Pd6S (space group P-31c, no. 163), (11-23) surface by RPBE => work function 4.76 eV
MgSr3Se4 (space group P4/mmm, no. 123) by r2SCAN+rVV10 => formation energy -2.07 eV per atom
Ti3PtN2 (space group P6_3/mmc, no. 194), (10-12) surface by DFT (r2SCAN) => work function 3.44 eV
K2Se2O7 (space group C2/c) by DFT (r2SCAN) => bulk modulus 26 GPa
bismuthinite (bismuth sulphide), Cl interstitial defect (Cl_i) by the study of a defect in DD-RSH-CAM (with r2SCAN+rVV10's lattice and size correction) => defect's donor level by DD-RSH-CAM, below the conduction-band bottom 0.50 eV, defect's acceptor level by DD-RSH-CAM, above the valence-band top 1.52 eV, defect's deepest level by DD-RSH-CAM, from the nearer band edge 0.91 eV
WNb2Se2S4 (space group Cm, no. 8) by rev-vdW-DF2 => formation energy -0.95 eV per atom
ZnSr2AsP (space group Pmmn, no. 59) by r2SCAN+rVV10 => density 4.46 g/cm³, energy above competing phases 15 meV/atom, cohesive energy 3.56 eV/atom
BaLaAlO4 (space group P212121) by r2SCAN (on a learned potential's structures, which DFT didn't relax again where its forces were small, with any size correction from that potential's own relaxations) => migration barrier for interstitial He along the easiest path 0.76 eV
Mg2SnSiN4 (space group I-42m) by hybrid DFT (HSE06) => volume 12.0 Å³ per atom
Lu16V15O60(PO4) (space group I-4m2) by DFT (r2SCAN) => formation energy -3.25 eV per atom
CuAu-ordered Ga2AsP, (210) surface by r2SCAN+rVV10 => surface energy 1.13 J/m²
Pd4Au3Al (space group C2/m), (112) surface by RPBE (remark: on (112)) => barrier to splitting gaseous O2 in RPBE 0.00 eV
Hg4SeS3 (space group C2) by DFT (r2SCAN) => shear modulus 11 GPa, Young's modulus 27 GPa
phosphorus(III) oxide (P4O6) (space group I-43m, no. 217) by r2SCAN+rVV10 => net magnetic moment 0.00 μB per atom
B2 IrTm by DFT (r2SCAN) (remark: 4f moments left out; the magnetic order is undecided) => net magnetic moment 0.03 μB per atom
Ag16In7SbB8S32 (space group I-4) by hybrid DFT (HSE06) => volume 20.5 Å³ per atom